Calculated properties

formula; symmetry; system; theory; remark; result
Fe3Al4; C2/m; neutral Fe vacancy (next to 7 Al and 5 Fe), 42-atom cell; PBEsol+DMFT; -; "maximum dynamically screened moment of a d shell in the paramagnetic state 1.493 Bohr magnetons; max. d-shell μ_inst 2.127 Bohr magnetons"
CaRhSiN; P4/nmm; (100) surface, 3.9 Å film; PBEsol+DMFT; -; "maximum dynamically screened moment of a d shell in the paramagnetic state 0.000 Bohr magnetons; max. d-shell μ_inst 0.969 Bohr magnetons"
hexagonal WMo2VS8; P-6m2, hexagonal; neutral O interstitial (O_i), 36-atom simulation cell; PBEsol+DMFT; -; "maximum dynamically screened moment of a d shell in the paramagnetic state 0.496 Bohr magnetons; max. d-shell μ_inst 1.822 Bohr magnetons"
epsilon-iron; -; -; PBEsol+DMFT; -; "maximum dynamically screened moment of a d shell in the paramagnetic state 0.312 Bohr magnetons; max. d-shell μ_inst 1.854 Bohr magnetons"
monoclinic nickel(II) pyrophosphate; C2/m, monoclinic; -; PBEsol+DMFT; not the ground state; "maximum dynamically screened moment of a d shell in the paramagnetic state 1.903 Bohr magnetons; max. d-shell μ_inst 1.928 Bohr magnetons"
rhombohedral GeCr2VSe6; R3, rhombohedral; -; PBEsol+DMFT; -; "maximum dynamically screened moment of a d shell in the paramagnetic state 3.276 Bohr magnetons; max. d-shell μ_inst 3.499 Bohr magnetons"
monoclinic Y5TaNbO12; C2, monoclinic; -; PBEsol+DMFT; -; "maximum dynamically screened moment of a d shell in the paramagnetic state 0.148 Bohr magnetons; max. d-shell μ_inst 1.426 Bohr magnetons; quasiparticle mass renormalisation 1.225"
rhombohedral gallium(II) sulfide; R-3m, rhombohedral; Cr dopant on a S site (Cr_S), doped with 12.5% chromium; PBEsol+DMFT; -; "maximum dynamically screened moment of a d shell in the paramagnetic state 4.428 Bohr magnetons; max. d-shell μ_inst 4.501 Bohr magnetons"
orthorhombic Ca4Mg3CoS8; Fmm2, orthorhombic; -; PBEsol+DMFT; -; "maximum dynamically screened moment of a d shell in the paramagnetic state 2.790 Bohr magnetons; max. d-shell μ_inst 2.835 Bohr magnetons"
tetragonal SrNi2Si2N; I4/mmm, tetragonal; -; PBEsol+DMFT; -; "maximum dynamically screened moment of a d shell in the paramagnetic state 0.057 Bohr magnetons; max. d-shell μ_inst 0.974 Bohr magnetons"
La2PdZnAs2O2; P-4m2; -; PBEsol+DMFT; -; "maximum dynamically screened moment of a d shell in the paramagnetic state 0.056 Bohr magnetons; max. d-shell μ_inst 0.767 Bohr magnetons"
cubic GdFe2; Fd-3m, cubic; Al dopant on a Fe site (Al_Fe), 1 out of 16; PBEsol+DMFT; -; "maximum dynamically screened moment of a d shell in the paramagnetic state 1.253 Bohr magnetons; max. d-shell μ_inst 2.133 Bohr magnetons"